Calculated properties

[r²SCAN on r²SCAN+rVV10 geometries] clean C54 TiSi2(001) surface, C atom (bonded to H, 2 C and Ru; one of 3 alike) of intact adsorbed RuCp2, coverage 0.64 per nm² (remark: the thin slab distorts; the surface is metastable, as it has a lower form; partly dissociated, with a bond stretched by over 18%; a bond of the surface opens): ground-state q_Bader(C) = -0.16 e, Bader atomic charge q(C) in the core-hole final state, hole charge counted = -1.26 e, ΔN_Bader of the adsorbate (core-hole state minus ground state, overestimates charge transfer) = 0.68, difference between the highest and lowest initial-state C 1s shifts of like atoms = 0.34 eV
[r²SCAN on r²SCAN+rVV10 geometries] (10-10) face of beta-Si3N4 bearing 4.5 NH2 and 4.5 NH species per square nanometre, C atom (bonded to 3 H and Al; C-Al 1.96 Å) of intact adsorbed AlMe2Cl, coverage 0.76 per nm²: ground-state q_Bader(C) = -0.73 e, Bader atomic charge q(C) in the core-hole final state, hole charge counted = -1.34 e, ΔN_Bader of the adsorbate (core-hole state minus ground state, overestimates charge transfer) = 0.08
[r²SCAN on r²SCAN+rVV10 geometries] Si0.5Ge0.5(100)-(2×1), with one H on each dimer atom, C atom (in CH3O; bonded to 3 H and O) of reacted HCHO (turned into CH3O (with H from the slab, on Si)), coverage 0.82 per nm² (remark: one random arrangement of the alloy; other products may be lower): ground-state q_Bader(C) = 0.51 e, Bader atomic charge q(C) in the core-hole final state, hole charge counted = -0.60 e, ΔN_Bader of the adsorbate (core-hole state minus ground state, overestimates charge transfer) = 0.18
[r²SCAN on r²SCAN+rVV10 geometries] bare Ru(0001) surface, C atom (bonded to 3 C and Hf) of intact adsorbed Hf(MeCp)2Me(OMe), coverage 0.63 per nm² (remark: partly dissociated, with a bond stretched by over 18%; at best metastable, as a reacted form is lower): ground-state q_Bader(C) = -0.01 e, Bader atomic charge q(C) in the core-hole final state, hole charge counted = -1.26 e, ΔN_Bader of the adsorbate (core-hole state minus ground state, overestimates charge transfer) = 0.74
[r²SCAN on r²SCAN+rVV10 geometries] bare Co(0001) surface, C atom (bonded to 2 H and 2 C; one of 2 alike) of intact adsorbed BuSH, coverage 1.19 per nm² (remark: at best metastable, as a reacted form is lower; the hole is probably overscreened in this small cell): Bader atomic charge q(C) in the core-hole final state, hole charge counted = -1.08 e, ΔN_Bader of the adsorbate (core-hole state minus ground state, overestimates charge transfer) = 0.42
[r²SCAN on r²SCAN+rVV10 geometries] hydroxylated α-Al2O3(0001) (15.3 bridging OH/nm²), C atom (in C4H13N2Si; bonded to 3 H and N; one of 4 alike) of the adsorbed product of the step O-H* + SiH(NMe2)3 → O-SiH(NMe2)2* + HNMe2, coverage 0.73 per nm² (remark: the product may have lower forms): ground-state q_Bader(C) = 0.38 e, difference between the highest and lowest initial-state C 1s shifts of like atoms = 0.09 eV
[r²SCAN on r²SCAN+rVV10 geometries] OH-covered β-Ga2O3(010) (terminal hydroxyl density 5.8 nm⁻², bridging hydroxyl density 5.8 nm⁻²), C atom (in C9H17N2Zr; bonded to 3 H and N; one of 4 alike) of the adsorbed product of the step O-H* + ZrCp(NMe2)3 → O-Zr(C5H5)(NMe2)2* + HNMe2, coverage 0.73 per nm² (remark: the product may have lower forms): ground-state q_Bader(C) = 0.37 e, Bader atomic charge q(C) in the core-hole final state, hole charge counted = -0.77 e, ΔN_Bader of the adsorbate (core-hole state minus ground state, overestimates charge transfer) = 0.11, difference between the highest and lowest initial-state C 1s shifts of like atoms = 0.25 eV
[r²SCAN on r²SCAN+rVV10 geometries] bare Mo(110) surface, C atom (bonded to 3 H and O; one of 4 alike) of intact adsorbed Ti(OMe)4, coverage 0.89 per nm²: ground-state q_Bader(C) = 0.51 e, Bader atomic charge q(C) in the core-hole final state, hole charge counted = -0.61 e, ΔN_Bader of the adsorbate (core-hole state minus ground state, overestimates charge transfer) = 0.58, difference between the highest and lowest initial-state C 1s shifts of like atoms = 0.17 eV
[r²SCAN on r²SCAN+rVV10 geometries] bare Cu(111) surface, C atom (bonded to N and 3 C; one of 2 alike) of intact adsorbed SiH2(NHtBu)2, coverage 0.67 per nm²: ground-state q_Bader(C) = 0.41 e, difference between the highest and lowest initial-state C 1s shifts of like atoms = 0.19 eV
[DFT-r2SCAN] w-AlN, C-C pair (C_N–C_N), charge 0, atom: C with 4 Al at 1.94 to 2.13 Å, part of the defect: C Bader charge q (ground state) = -2.33 e
[r²SCAN on r²SCAN+rVV10 geometries] a-HfO2 with OH coverage of 6.7 nm⁻², C atom (in a molecule with no bond to the surface; bonded to H and 2 C; one of 2 alike) of intact adsorbed thiophene, coverage 0.84 per nm² (remark: one small patch, and a learned potential made the glass): ground-state q_Bader(C) = 0.03 e, Bader atomic charge q(C) in the core-hole final state, hole charge counted = -1.23 e, ΔN_Bader of the adsorbate (core-hole state minus ground state, overestimates charge transfer) = 0.11, difference between the highest and lowest initial-state C 1s shifts of like atoms = 0.06 eV
[r²SCAN on r²SCAN+rVV10 geometries] α-cristobalite SiO2(101) slab with single (Q3) silanols at a coverage of 4.9 nm⁻², C atom (in C8H23OSb2Si2; bonded to 3 H and Si; one of 6 alike) of the adsorbed product of the step O-Sb(OEt)2* + Sb(SiMe3)3 → O-Sb(OEt)(Sb(SiMe3)2)* + SiMe3(OEt) (earlier: Sb(OEt)3 binds at O-H and loses OEt as EtOH), coverage 0.61 per nm² (remark: the product may have lower forms): ground-state q_Bader(C) = -0.73 e, difference between the highest and lowest initial-state C 1s shifts of like atoms = 0.35 eV
[r²SCAN on r²SCAN+rVV10 geometries] hydroxylated monoclinic ZrO2 (-111) facet with 4.5 μ-OH groups per nm², C atom (bonded to 2 H and 2 C) of intact adsorbed Si(nPr)(OMe)3, coverage 0.75 per nm² (remark: a bond of the surface opens): ground-state q_Bader(C) = 0.07 e, Bader atomic charge q(C) in the core-hole final state, hole charge counted = -1.06 e, ΔN_Bader of the adsorbate (core-hole state minus ground state, overestimates charge transfer) = 0.11
[DFT-r2SCAN] 4H-SiC, Sc-F pair (Sc_Si–F_i), 4H polytype, charge 0, on the C site with 4 Si at 1.89 Å and the Si site with 4 C at 1.88 to 1.89 Å: average Bader charge of 2 C atoms 2.2 Å from the defect center = -2.61 e, Bader atomic charge at a single C site (distance to defect centre: 2.3 Å) = -2.61 e, Bader atomic charge at a single C site (distance to defect centre: 2.4 Å) = -1.49 e, Bader atomic charge at a single Si site (distance to defect centre: 3.0 Å) = 2.75 e, Bader atomic charge at a single C site (distance to defect centre: 3.1 Å) = -2.60 e, average Bader charge of 4 Si atoms 3.2 Å from the defect center = 2.73 e
[r²SCAN on r²SCAN+rVV10 geometries] clean NiSi(010) (Pnma setting, b the shortest axis), C atom (bonded to O and Ni, and to Si of the surface) of intact adsorbed Ni(CO)4, coverage 0.89 per nm² (remark: the thin slab distorts; the surface is metastable, as it has a lower form; partly dissociated, with a bond stretched by over 18%; at best metastable, as a reacted form is lower): ground-state q_Bader(C) = 0.49 e, Bader atomic charge q(C) in the core-hole final state, hole charge counted = -0.16 e, ΔN_Bader of the adsorbate (core-hole state minus ground state, overestimates charge transfer) = 1.06
[r²SCAN on r²SCAN+rVV10 geometries] clean In0.5Ga0.5As(110) surface, C atom (bonded to O and 2 C; one of 2 alike) of intact adsorbed acetylacetone (enol), coverage 0.69 per nm² (remark: the alloy is an ordered stand-in): ground-state q_Bader(C) = 0.59 e